Formula & Space group & Functional & Result \\
\hline
NiIn2S4 & Fd-3m, cubic & GGA-PBEsol & volume 19.9 Å³/atom \\
CdZnS2 & P-4m2 & PET-OMAD-S (machine-learned potential) & lowest optical phonon at the zone centre (negative if imaginary) 69.82 cm⁻¹ \\